r²SCAN run on monoclinic Pt2Si4Zr3 [C2/m, No. 12] finished: distance from platinum to the closest atom in its first coordination shell = 2.336 Å, maximum first-shell Pt–neighbour separation r_max = 2.604 Å
GGA-PBEsol run on monoclinic FeNi4Pt [C2/m, No. 12] finished: distance from platinum to the closest atom in its first coordination shell = 2.530 Å, maximum first-shell Pt–neighbour separation r_max = 2.553 Å
r2SCAN+rVV10 run on monoclinic F6PtTa [C2/m, No. 12] finished: distance from platinum to the closest atom in its first coordination shell = 2.173 Å, maximum first-shell Pt–neighbour separation r_max = 2.173 Å
r²SCAN run on monoclinic Al4Co2Ni3Pt3 [Pm, No. 6] finished: distance from platinum to the closest atom in its first coordination shell = 2.535 Å, maximum first-shell Pt–neighbour separation r_max = 2.778 Å
r2SCAN+D3(BJ) run on monoclinic PtTe4Ti [P2/m, No. 10] finished: distance from platinum to the closest atom in its first coordination shell = 2.694 Å, maximum first-shell Pt–neighbour separation r_max = 2.742 Å
r²SCAN run on monoclinic ordered PtSi0.25Ge0.75 [Pm, No. 6] finished: distance from platinum to the closest atom in its first coordination shell = 2.396 Å, maximum first-shell Pt–neighbour separation r_max = 3.063 Å